formula & symmetry & system & theory & remark & result \\
\hline
Mn3AgN & P-4m2 & neutral N-on-Ag antisite, 30-atom cell, from the pure elements & BEEF-vdW & doubtful: it includes the strain energy of another functional's geometry & formation energy 0.6 eV \\
θ-Al2Cu & I4/mcm & Mg substituting for Cu, 25% Mg & v2-sregTM & - & DOS near E$_{F}$ (about ±0.4 eV) 0.313 states/eV per atom \\
Al$_{2}$Ba$_{3}$Sn$_{2}$ & - & (100) surface slab, around 11 Å in thickness & rev-vdW-DF2 & - & theoretical electronic band gap 0.0 eV \\
HfSeTe & P1, no. 1 & - & rVV10 & doubtful: it relaxed to a cell whose proportions differ from the given one's by over 8% & DOS near E$_{F}$ (about ±0.4 eV) 0.218 states/eV per atom \\
post-perovskite MgGeO3 & Cmcm & V substituting for Ge, 1 in 6 & PBEsol & - & theoretical electronic gap between occupied and empty levels 0.363 eV \\
FePtSc$_{2}$ & Fm$\bar{3}$m, no. 225 & - & LDA & - & DOS near E$_{F}$ (about ±0.4 eV) 0.525 states/eV per atom \\
(001) CoGaGe surface & P4/nmm, no. 129 & 10.9 Å slab & LDA & - & theoretical electronic band gap 0.0 eV \\
CdI$_{3}$ & C2, no. 5 & - & HSE06 & doubtful: it relaxed to a cell whose proportions differ from the given one's by over 8% & theoretical maximum gap around the Fermi energy 3.008 eV; theoretical electronic gap between occupied and empty levels 3.008 eV \\
α-strontium metatantalate & - & Ba-on-Sr substitution (Ba$_{Sr}$), substituted fraction x = 1/4 & r2SCAN & - & a 11.01 Å; b 7.680 Å; length of lattice vector c 5.709 Å; ⟨d⟩ from the doped site to its 8 NNs 2.707 Å; relative variation of the volume per atom 1.753 % \\
BaCaGa$_{2}$Si$_{2}$ & P6$_{3}$/mmc, no. 194 & neutral Ca vacancy (V$_{Ca}$), 36-atom supercell & r2SCAN & - & avg. 1NN radial relaxation around the defect (+ outward, − inward) -0.135 Å; maximum change in position of a host atom 0.321 Å \\
CaGaZn$_{3}$ & I4mm, no. 107 & Pb-on-Ga substitution (Pb$_{Ga}$), substituted fraction x = 1/5 & r2SCAN & - & a 4.220 Å; length of lattice vector c 10.79 Å; ⟨d⟩ from the doped site to its 5 NNs 2.759 Å; relative variation of the volume per atom 3.045 % \\
(11$\bar{2}$0) BaPPd surface & P6$_{3}$/mmc, no. 194 & 8.3 Å slab & PBEsol & - & WF 3.2 eV \\
Mo$_{3}$Si$_{4}$WZr$_{4}$ & C2/m, no. 12 & - & r2SCAN & - & mean nearest-neighbour (NN) distance of molybdenum for a coordination number of 8 2.678 Å; mean nearest-neighbour (NN) distance of tungsten for a coordination number of 8 2.668 Å \\
S$_{4}$TeY$_{4}$ & P$\bar{1}$, no. 2 & - & BEEF-vdW & - & theoretical electronic band gap 0.0 eV \\
Ag$_{2}$Cu$_{4}$NiZn & P4/mmm, no. 123 & - & r2SCAN & - & volume per atom 13 Å3/atom \\
Mg$_{3}$MnO$_{4}$ & Pmmm, no. 47 & N-on-O substitution (N$_{O}$) (site 1 of 3), substituted fraction x = 1/16 & PBEsol & - & energy of substitution 4.4 eV \\